Formula & Space group & System & Method & Remark & Result \\
\hline
Ca4Bi2O & I4/mmm & holes & r²SCAN + SOC & The undoped crystal's own electrons and holes change the coefficient by 10 μV/K or more up to 10¹⁸ per cm³ at 900 K, and the second set's often at heavier doping and lower temperature too. Those values hang on the gap, and on giving electrons and holes the same relaxation time. r2SCAN usually makes a gap too narrow. HSE06 gives these bands a gap of 0.87 eV & Seebeck coefficient S at T = 600 K and doping concentration 1e+18 cm⁻³ 477 μV K⁻¹; Seebeck coefficient S at T = 600 K and doping concentration 1e+19 cm⁻³ 284 μV K⁻¹; Seebeck coefficient S at T = 600 K and doping concentration 1e+20 cm⁻³ 119 μV K⁻¹ \\
hexagonal Mo1 Se1 Te3 W1 & P$\bar{6}$m2 & 300 K & r²SCAN+rVV10 & - & median free path of the heat carriers 120 nm; κ-weighted median phonon speed 2.2 km s⁻¹; median phonon lifetime (heat-carrying modes) 47 ps \\
rhombohedral La6 O12 U1 & R$\bar{3}$ & p-type conduction & HSE06 + SOC & The holes are so heavy that they may hop rather than move in bands, which the calculation assumes & Seebeck coefficient S at room temperature and doping concentration 1e+18 cm⁻³ 813 μV K⁻¹; Seebeck coefficient S at room temperature and doping concentration 1e+19 cm⁻³ 615 μV K⁻¹; Seebeck coefficient S at room temperature and doping concentration 1e+20 cm⁻³ 416 μV K⁻¹; Seebeck coefficient S at room temperature and doping concentration 1e+21 cm⁻³ 217 μV K⁻¹ \\
trigonal Ca2 Cl9 Cs3 Mg1 & P$\bar{3}$m1 & - & r²SCAN+rVV10 & - & average on-site harmonic force constant for cesium 23 N/m; average on-site harmonic force constant for calcium 109 N/m; average on-site harmonic force constant for magnesium 85 N/m; average on-site harmonic force constant for chlorine 53 N/m \\